r2SCAN predicts that Si on C's site next to vanadium (V, which isn't a vacancy) on Si's site in 4H-SiC [P63mc] (4H polytype, charge +2, Cs symmetry, local vibrational mode: the 4th highest of 5, mostly of atoms other than the defect's Si, in a phonon gap) has a fractional contribution to the mode kinetic energy from a C neighbour 1.92 Å away from the Si of the defect of 0.32, a fractional contribution of a nearby carbon atom to the kinetic energy of the mode (greater of 2 such contributions) of 0.19 and a fraction of the mode's kinetic energy on a nearby C atom (smaller contribution of 2 such atoms) of 0.16.
RPBE//r2SCAN+rVV10 predicts that the reaction Li(CH3CN)* + F* → Li vacancy + LiF(CH3CN)(g) at a top Li atom (originally bonded to 5 F) on (100)-oriented LiF surface (1.18 nm² slab cell) (remark: not checked against measurements) has a ΔE$_{des}$ of the etch product of 2.32 eV.
optB88-vdW//rev-vdW-DF2 gives SiF2CH3 adsorbed on Si-terminated Mo5Si3(110) (remark: the same calculation in rev-vdW-DF2 missed its lab check) a formation energy ΔE$_f$ with respect to gaseous CH$_4$, SiH$_4$, HF and H$_2$ of -3.32 eV.
PBE0-D3(BJ)//ωB97X-D3(BJ) predicts that SbOCl$_3$ → SbOCl$_2$ + Cl (gas phase) (remark: not checked against measurements) has a bond cleavage energy at 0 K of 2.58 eV.
DD-r2SCAN predicts that a nearest-neighbor v$_{\mathrm{O}}$–H$_{\mathrm{i}}$ pair in monoclinic IGZO [P2/m, No. 10] (cation-ordered structure, lowest-energy configuration for each charge state) (remark: not checked against measurements) has a lowest diagonal component of the elastic dipole tensor in its principal axes, for charge state +1 and a Fermi level at the valence band edge (positive if it swells the crystal) of -3.7 eV, an intermediate principal value of the elastic dipole tensor (positive = expansive) for charge state +1, Fermi level at the VBM of -0.9 eV and a largest principal elastic dipole component, q = +1, Fermi level referenced to and set at the VBM (positive sign for lattice dilation) of 3.4 eV.
ωB97X-D3(BJ) gives the addition channel of the gas-phase OsO$_4$ + SiH$_4$ reaction leading to OsH(O)$_3$(SiH$_3$O) (remark: a species has a lower, rearranged form) an entropy of reaction at 298 K and 1 bar of -109.9 J/(mol K) and a reaction zero-point energy change ΔE$_{ZPE}$ of 10.1 kJ/mol.
rev-vdW-DF2 predicts that a layer of adsorbed acetylacetonate ligands on the Al/Sc-terminated Al$_3$Sc(111) surface (1.16 nm² cell, acac: acetylacetonate) (remark: not checked against measurements; the surface itself rearranges; at best metastable in rev-vdW-DF2; a forced packing, past saturation) has a coverage-dependent average formation energy per adsorbate, θ = 4.3 nm⁻², relative to CH$_4$, H$_2$O and H$_2$ in the gas phase of 3.97 eV.
PBEsol gives the band of the antisymmetric deformation of CH3 bonded to C (mixed with the scissor of CH2 bonded to C and N; antisymmetric deformation of CH3 bonded to N; 7 modes per cell) at the reacting site after the step N-H* + Hf(NEtMe)4 → N-Hf(NEtMe)3* + HNEtMe on α-cristobalite SiO$_2$(101) surface with 4.9 NH$_2$/nm² (1.6 nm² per periodic cell) (remark: not checked against measurements; one of several forms of this termination; the product may have lower forms; rough, from few k-points) an infrared intensity per cell, sum of the two in-plane polarizations of 31 km/mol.
r2SCAN-D4//ωB97X-D3(BJ) predicts that the electron-attachment-induced fragmentation of vapor-phase BHBr into BH⁻ and neutral Br (remark: not checked against measurements) has a 0 K thermochemical threshold energy of 3.69 eV.
ωB97X-D3(BJ) predicts that gaseous Si(SiMe3)Cl3 (name: trichloro(trimethylsilyl)silane) has a Si–Si interatomic distance of 2.318 Å, a central atom–ligand distance d(Si–Cl) of 2.049 Å, a Cl-Si-Cl angle (at the central atom) of 107 degrees, a smallest Cl-Si-Si angle (at the central atom) of 111 degrees and a largest Cl-Si-Si angle (at the central atom) of 112 degrees.
LDA gives wurtzite AlN with Lu on 8.33% of the cation sites ((0001) film at -3% biaxial strain, one quasi-random Al44Lu4N48 cell) (remark: the same calculation in r2SCAN+rVV10 missed its lab check) an ε∞ (E ⊥ c) of 4.69 and a high-frequency relative permittivity ε$_∞$ along c of 4.94.
r2SCAN+rVV10 predicts that cerium-doped tetragonal ZrO$_2$ (P42/nmc) at 6.25% cation substitution, dopants stacked in consecutive adjacent cation planes normal to the polar structure's c axis (variable-cell relaxation to zero stress, Zr$_{30}$Ce$_2$O$_{64}$ supercell) has an effective coordination number around Ce of 7.7, a mean Ce bond length of 2.296 Å, an effective coordination number around Zr of 6.7, a mean Zr bond length of 2.157 Å, an effective coordination number around O of 3.4 and a mean O bond length of 2.166 Å.